Simulation summary

| compound | space group | case | method | result |
|---|---|---|---|---|
| Mn₃Fe₉Sn₈ intermetallic | R3̄m | - | DFT (r2SCAN) | calculated energy band gap 0.00 eV |
| potassium hafnium telluride (K₂HfTe₃) | C2/m | - | r²SCAN+rVV10 | enthalpy of formation -1.18 eV per atom |
| Mg3ZnTe4 | I-42m | - | r²SCAN+rVV10 | total magnetic moment per atom 0.00 μ_B/atom |
| ordered In₀.₈Al₀.₂N | P2₁ | - | DFT (r2SCAN) | total magnetic moment per atom 0.00 μ_B/atom |
| LaAcCoAlO6 | F-43m | - | DFT (r2SCAN) | total magnetic moment per atom 0.00 μ_B/atom |
| HfNi₄Ga intermetallic | F4̄3m | - | DFT (r2SCAN) | K_0 196 GPa |
| titanium niobium sulfide (TiNb₃S₆) | Pm | (101̄) slab | DFT (r2SCAN) | E_ads(H) from r2SCAN 0.56 eV |
| rubidium hafnium tantalum nitride (RbHf₂TaN₄) | P6₃mc | - | DFT (r2SCAN) | calculated energy band gap 0.00 eV |
| Ba2Ge3Si | Pnma | - | r²SCAN+rVV10 | total magnetic moment per atom 0.00 μ_B/atom |
| Cd5Se4S | P3m1 | - | r²SCAN+rVV10 | total magnetic moment per atom 0.00 μ_B/atom |
| Bi₄CuNiMg₂Dy₂ | Pmm2 | - | HSE06+D3 | density 9.45 g/cm³; decomposition energy ΔE_d (compound minus competing phases) 23 meV per atom |
| lutetium ruthenium germanide (Lu₃Ru₂Ge₃) | Cmcm | - | DFT (r2SCAN) | average volume per atom 18.9 Å3/atom |